LiZrNO (No. 59) / DFT-r2SCAN / maximum phonon frequency at Γ (simulation cell) 607.1 cm⁻¹